Simulation summary

- Na4MgTe2Cl2 in I4/mmm, No. 139, -2.25% strain applied along the [110] axis: r2SCAN orientationally averaged electronic relative permittivity εr,∞ 4.031